PBEsol predicts that cubic Ti₆AlMgN₈ in Fm3̄m, #225 has a computed electronic band gap of 0.00 eV.
r2SCAN+rVV10 gives monoclinic AlGa₃Au₃CuTe₈ in P2, #3 a computed electronic band gap of 0.22 eV.
r2SCAN+rVV10 predicts that the (100) surface of AgAlSnSe4 in I-4 has a surface energy of 0.68 J/m^2.
r2SCAN, harmonic predicts that cubic Ga₄Ni₈HfMg₃ in Pm3̄m, #221 has a lowest Γ-point optical phonon frequency (r2SCAN, negative if imaginary) of 83 1/cm, a r2SCAN maximum zone-center phonon frequency without the nonanalytic correction of 330 1/cm, a DFT (r2SCAN) frequency of the lowest-lying period-doubling lattice mode (imaginary taken as negative) of 27 1/cm, a softest unstable phonon frequency calculated with the r2SCAN functional (negative, or 0 if there is none) of 0 1/cm, a highest frequency in the r²SCAN phonon dispersion of 330 1/cm and an avg. phonon freq. (DFT, r2SCAN) of 178 1/cm.
r2SCAN+rVV10 gives rhombohedral VCu₃TeS₃ in R3m, #160 a bulk modulus of 48 GPa.
r2SCAN gives tetragonal Be₂ZnS₃ in I4̄m2, #119 (temperature: 300) a LTC in the direction of easiest heat flow at 300 K from the phonon Boltzmann equation at the r2SCAN level of 34.85 W/mK, an isotopically pure average lattice thermal conductivity at 300 K (r2SCAN, BTE) of 30.72 W/mK, a Γ_4ph/Γ_total of heat-carrying phonons at 300 K (r2SCAN, BTE) of 5.7 %, a Λ at κ_cum/κL = 0.5 (r2SCAN phonon BTE, 300 K) of 206.8 nm, a lattice thermal conductivity along the a axis at 300 K from the Boltzmann transport equation with r2SCAN of 34.85 W/mK and a BTE-calculated b-direction phonon thermal conductivity κph at 300 K in r2SCAN of 34.85 W/mK.
r2SCAN predicts that MgTi3N4 in R-3m has a volumetric mass density of 4.84 g/cm^3, an E_hull (compound itself excluded from the hull) of 6 meV/atom, a cohesive energy of the solid of 6.13 eV atom⁻¹ and a total DOS at the Fermi energy of 0.28 per eV per atom.
r2SCAN gives Ag3Mg2O3 in R-3m a photon-energy span of the hyperbolic band of 0.00 eV, a C* of 15, a CIE L* of 74, a CIELAB a* of -7, a yellowness (b*) of 14 and a minimum ħω_p over polarizations of 1.75 eV.
r2SCAN+U predicts that rhombohedral VFeO₃ in R3c, #161 has a formation energy per atom of -2.10 eV atom⁻¹.
an independent-particle absorption spectrum (r2SCAN, shifted to HSE06's gap) gives rhombohedral Zn₃Ge₂Te₅ in R3m, #160 a computed optical absorption edge minus bandgap of 0.03 eV, a double refraction for 589 nm light of 0.320 and a n(589 nm) of 4.79.
phonons at Γ and the response to a field (r2SCAN+rVV10) predicts that hexagonal SnCsSb in P6₃mc, #186 (temperature: 600, bands: hse06, carriers: electrons, doping: 19) has a DC dielectric constant specified in the AMSET settings of 12.0 and an effective energy of the polar optical phonons of 11 meV.
When WSi2 (I4/mmm) is measured, the work function is 4.7 eV (approximate mid-value of reported values). r2SCAN+rVV10 predicts that the (110) surface of tetragonal WSi2 in I4/mmm has an E_vac − EF of 4.29 eV.
r2SCAN, for the best-conducting or the mean polarisation gives Cu4ZnGa4Al3 in P-43m (remark: above a zero of ε1 at 2.15 eV that is too damped to count) an energy of the lowest-lying plasmon mode for the most conducting or the mean polarization of 14.72 eV.
r2SCAN+U predicts that triclinic Co₁₁Ca₂O₂₂ in P1̄, #2 has a magnetization M of 0.00 μB/atom.
r2SCAN gives orthorhombic ZnBaCl₂F₂(010) in Cmc2₁, #36 an ionization potential (IP) of 7.53 eV.
Boltzmann equation in PET-MAD, on a structure that the potential relaxed and DFT didn't predicts that monoclinic BeNa₂K₂P₂ in C2/m, #12 (temperature: 300) has an average lattice thermal conductivity at 300 K from the Boltzmann transport equation with a machine-learned potential of 1.98 W/mK, a κL along the highest-κL direction (BTE, MLIP, 300 K) of 2.21 W/mK, a κL along the lowest-κ direction at 300 K (MLIP, BTE) of 1.59 W/mK, a ratio of maximum to minimum directional lattice thermal conductivity at 300 K from the Boltzmann transport equation with a machine learning interatomic potential of 1.40, an average lattice thermal conductivity without isotope scattering at 300 K from the Boltzmann transport equation with a machine-learned interatomic potential of 1.99 W/mK and a mode-averaged relative phonon linewidth ⟨Γ/ω⟩ (MLFF + BTE, 300 K) of 3.40 %.